According to DFT-r2SCAN, an O atom (bonded to 1 In, 2 Ga and 1 Zn at 1.94 to 2.24 Å) in InGaZnO4 in the amorphous state (defect-free quenched configuration #1) (remark: such values missed their lab check; a learned potential made the glass) has a ¹⁷O quadrupole coupling C_Q (eQV_zz/h) of 2.40 MHz and an EFG asymmetry parameter η of 0.26.